silicon substituted for nickel at the (101) twin boundary in MnP-structured NiSi, solute coverage of 0.99 nm⁻²
functional: PBEsol
remark: not checked against measurements; a lower structure may exist
segregation energy from the same sort of site in bulk NiSi (negative if bound) (most stable site): -1.85 eV